{"compound": "CsLiCu2Br4", "space_group": "I222", "system": "(100) surface plane, 9.8 Å film", "method": "HISS+SOC", "theoretical electronic band gap [eV]": 4.66}
{"compound": "Ti2InN", "space_group": "P63/mmc", "system": "(11-20) surface plane, 6.1 Å film", "expt.": "bulk Ti2InN (Cr2AlC type, P63/mmc): band gap 0 eV (a metal, no gap)", "method": "HSE06", "theoretical electronic band gap [eV]": 0.00}
{"compound": "Ge2Si7C", "space_group": "R3m", "system": "(11-20) surface plane, 3.7 Å film", "method": "sX-LDA", "theoretical electronic band gap [eV]": 0.30}
{"compound": "NiCu2Sn4", "space_group": "C2/m", "system": "(010) surface plane, 4.1 Å film", "method": "r²SCAN+rVV10", "theoretical electronic band gap [eV]": 0.00}
{"compound": "Pb2HgF6", "space_group": "Immm", "system": "(001) surface plane, 12.2 Å film", "method": "HSE06", "theoretical electronic band gap [eV]": 4.42}
{"compound": "Ca3Zn2Ge4", "space_group": "C2/m", "system": "(010) surface plane, 4.2 Å film", "method": "HSE06", "theoretical electronic band gap [eV]": 0.00}
{"compound": "TiCoNi6", "space_group": "P4/mmm", "method": "HSE06", "theoretical electronic band gap [eV]": 0.00}
{"compound": "CsKAs3", "space_group": "Fmmm", "method": "LDA", "theoretical electronic band gap [eV]": 0.00}
{"compound": "B4PAsBiSb", "space_group": "Pm", "method": "WC", "theoretical electronic band gap [eV]": 0.25}
{"compound": "Sc8C2O", "space_group": "C2/m", "method": "LDA", "theoretical electronic band gap [eV]": 0.00}
{"compound": "Zr3Ru2Si4", "space_group": "C2/m", "system": "(010) surface plane, 6.0 Å film", "method": "HSE06", "theoretical electronic band gap [eV]": 0.00}
{"compound": "SrAs", "space_group": "Immm", "system": "(100) surface plane, 11.4 Å film", "method": "rev-vdW-DF2", "theoretical electronic band gap [eV]": 0.00}
{"compound": "Rh2CuAl3", "space_group": "P4/mmm", "method": "HSE06", "theoretical electronic band gap [eV]": 0.00}
{"compound": "Ca2Zn2SiGe", "space_group": "P-6m2", "system": "(11-20) surface plane, 6.3 Å film", "method": "MGGAC", "theoretical electronic band gap [eV]": 0.00}
{"compound": "Al2MoO6", "space_group": "P42/mnm", "system": "(100) surface plane, 4.5 Å film", "method": "HSE12s", "theoretical electronic band gap [eV]": 3.37}
{"compound": "TaWMo2C4", "space_group": "P3m1", "method": "r²SCAN+SOC", "theoretical electronic band gap [eV]": 0.00}
{"compound": "BaFeRhAs2", "space_group": "I-4m2", "system": "(100) surface plane, 7.9 Å film", "method": "HSE06", "theoretical electronic band gap [eV]": 0.00}
{"compound": "Mo2WPt6Cu3", "space_group": "Cmmm", "method": "rev-vdW-DF2", "theoretical electronic band gap [eV]": 0.00}
{"compound": "Ti4C3O", "space_group": "R-3m", "method": "HSE06", "theoretical electronic band gap [eV]": 0.00}
{"compound": "Cs2In2As2S", "system": "(110)-oriented film, about 12 Å thick (on the ordered crystal's own axes), with Tl for the outermost Cs", "method": "SCAN+rVV10", "theoretical electronic band gap [eV]": 1.56}
{"compound": "Pt3Zn2", "space_group": "R-3m", "system": "(10-11) surface plane, 7.3 Å film", "method": "BEEF-vdW", "theoretical electronic band gap [eV]": 0.00}
{"compound": "BaCaAuO2Cl", "space_group": "P2/m", "method": "r2SCAN", "theoretical electronic band gap [eV]": 2.61}
{"compound": "CdZnSi2As4", "space_group": "I-4", "method": "HSE06", "theoretical electronic band gap [eV]": 1.70}
{"compound": "TaAu2Cu", "system": "(110)-oriented film, about 8 Å thick", "method": "HISS+SOC", "theoretical electronic band gap [eV]": 0.00}
{"compound": "Cu5NiAl6", "space_group": "P2/m", "method": "r2SCAN", "theoretical electronic band gap [eV]": 0.00}
{"compound": "La2PtPd2", "space_group": "Immm", "system": "(001) surface plane, 12.1 Å film", "method": "HSEsol", "theoretical electronic band gap [eV]": 0.00}
{"compound": "MgZnGeSiO6", "space_group": "Cc", "method": "HSE06@PBE", "theoretical electronic band gap [eV]": 5.16}
{"compound": "ordered Hf0.5Ti0.5N", "space_group": "P63/mmc", "system": "(11-20) surface plane, 4.6 Å film", "method": "HSE12", "theoretical electronic band gap [eV]": 0.00}
{"compound": "RhAgTe4", "space_group": "P2/m", "system": "(100) surface, 10.2 Å film", "method": "HSE06", "theoretical electronic band gap [eV]": 0.00}
{"compound": "ScVFe2", "space_group": "P4/mmm", "method": "vdW-DF3-opt2", "theoretical electronic band gap [eV]": 0.00}
{"compound": "MgCoO3", "space_group": "R-3", "system": "(0001) surface plane, 9.0 Å film", "method": "HSE03", "theoretical electronic band gap [eV]": 2.08}
{"compound": "Zn4P2SbAs5", "space_group": "Cm", "method": "r2SCAN", "theoretical electronic band gap [eV]": 0.26}